Computed values

With DFT-PBE, we obtain for the (001) surface of MnP-type IrSi in Pnma (9.4 Å film) (remark: doubtful: it includes the strain energy of another functional's geometry) a surface energy γ of 2.2 J m⁻².

Calculations on the (100) surface of Mg4ZnO5 in C2/m (4.3 Å film) with DFT-PBEsol yield an average nearest-neighbor distance ⟨d$_{NN}$⟩ of 1.855 angstrom, a z$_{max}$ − z$_{min}$ of the slab's atomic positions of 3.376 angstrom and a min. internuclear distance of 1.809 angstrom.

Calculations on a neutral aluminum antisite on the copper site (AlCu) in 2H delafossite AlCuO$_2$ (32-atom cell) with AM05 yield a computed largest gap near E$_F$ of 0.825 eV and a computed HOMO-LUMO energy gap ΔE$_{HL}$ of 0.000 eV.

Calculations on V$_2$Ti$_3$Zr$_3$C$_4$N$_4$ in P2/m with DFT-PBE yield an electronic density of states near the Fermi level (within about 0.4 eV) of 0.411 states/eV per atom and an E$_{mix}$ (ref. Ti$_3$VC$_2$N$_2$ and Zr$_3$VC$_2$N$_2$, both R-3m) of 47.08 meV/atom.